compound, symmetry, method, bulk modulus [GPa]
trigonal BiO6RhTi, "P312, No. 149", r2SCAN meta-GGA, 110
Heusler Co2GaHf, -, r2SCAN meta-GGA, 164
La3Ag3Zn8, Immm, r2SCAN meta-GGA, 74
La3CuAu2In3, P-62m, r2SCAN meta-GGA, 73